At the r²SCAN+rVV10//rev-vdW-DF2 level, the splitting of surface-bound MoBr into adsorbed molybdenum and bromine atoms on Mo(321) (remark: the same calculation in rev-vdW-DF2 missed its lab check; no saddle, as the path falls straight to the products) shows a proposed-path barrier height above the adsorbed initial state of 0.10 eV.